Calculated properties

Within DFT-r2SCAN, a neutral In-on-Fe antisite in TaFe4In (F-43m) (24-atom cell) is found to have a density of states within about 0.4 eV of the Fermi energy of 0.623 states/eV per atom, a spin polarization near the Fermi level of -12.81 %, a net μ$_{spin}$ per cell of 30.77 μB and a highest spin moment of any atom of 2.481 μB.

Within DFT-r2SCAN, a Bi-on-Se substitution (Bi$_{Se}$) in TlAuSe (C2/m) (1 in every 12 substituted) is found to have a density of states within about 0.4 eV of the Fermi energy of 0.109 states/eV per atom.

Within DFT (LDA), Se substituting for Br in HfTiBr6 (P-31m) (16.7% Se) is found to have a density of states within about 0.4 eV of the Fermi energy of 0.337 states/eV per atom, a net μ$_{spin}$ per cell of 0.000 μB and a highest spin moment of any atom of 0.000 μB.

A neutral native Pd interstitial (Pd$_{i}$) in PdAg$_{15}$ (P$\bar{6}$m2) (cell size N$_{atoms}$ = 32) was studied in DFT-PBEsol, where its density of states within about 0.4 eV of the Fermi energy equals 0.299 states/eV per atom.

A neutral Hf-site vacancy (V$_{Hf}$) (next to 10 Cu, 2 Ga and 2 Hf) in Hf$_{2}$Cu$_{3}$Ga (Fmmm) (cell size N$_{atoms}$ = 36) was studied in optB88-vdW, where its density of states within about 0.4 eV of the Fermi energy equals 0.648 states/eV per atom.

Within DFT (LDA), Y6P5As (C2/m) is found to have a density of states within about 0.4 eV of the Fermi energy of 0.127 states/eV per atom.

Within r2SCAN+SOC, a Zn-on-In substitution (Zn$_{In}$) (site 3 of 7) in In$_{7}$N$_{3}$P$_{3}$As (Cm) (1 in every 14 substituted) is found to have a density of states within about 0.4 eV of the Fermi energy of 0.122 states/eV per atom.

A neutral Ni-site vacancy (V$_{Ni}$) (site 3 of 4) in Y$_{3}$Ni$_{8}$Ag (Cm) (cell size N$_{atoms}$ = 36) was studied in HSEsol, where its density of states within about 0.4 eV of the Fermi energy equals 0.501 states/eV per atom.

CoPtAl$_{2}$ (P4/mmm) was studied in r2SCAN+rVV10, where its density of states within about 0.4 eV of the Fermi energy equals 0.353 states/eV per atom.

ZrTi$_{2}$Fe$_{3}$ (P4/mmm) was studied in DFT-PBEsol, where its density of states within about 0.4 eV of the Fermi energy equals 0.582 states/eV per atom.

Within HISS, Ba2Pd3AuSn4 (P-4m2) is found to have a density of states within about 0.4 eV of the Fermi energy of 0.418 states/eV per atom.

Ge substituting for Si in LaV2Si2C (P4/mmm) (1 in 8) was studied in DFT-PBEsol, where its density of states within about 0.4 eV of the Fermi energy equals 0.648 states/eV per atom.

Mg$_{4}$CuIn (C2/c) was studied in WC, where its density of states within about 0.4 eV of the Fermi energy equals 0.371 states/eV per atom.

A neutral Y-site vacancy (V$_{Y}$) (site 1 of 2) in Y$_{8}$Si$_{5}$As (I$\bar{4}$) (cell size N$_{atoms}$ = 28) was studied in DFT-r2SCAN, where its density of states within about 0.4 eV of the Fermi energy equals 0.323 states/eV per atom.

A Sn-on-Al substitution (Sn$_{Al}$) in purple plague (AuAl$_{2}$) (Fm$\bar{3}$m) (1 in every 16 substituted) was studied in DFT-PBEsol, where its density of states within about 0.4 eV of the Fermi energy equals 0.275 states/eV per atom.

Within DFT-HSE06, a neutral Pd-site vacancy (V$_{Pd}$) in WPd$_{2}$Ag (P4/mmm) (cell size N$_{atoms}$ = 32) is found to have a density of states within about 0.4 eV of the Fermi energy of 0.422 states/eV per atom.